Fd-3m ZnAl2O4(110) on Fm-3m NaI(110) / r²SCAN+rVV10 / work of separation: 0.633 J m-2 / shortest interfacial contact distance: 2.17 angstrom / interface dipole: 0.755 eV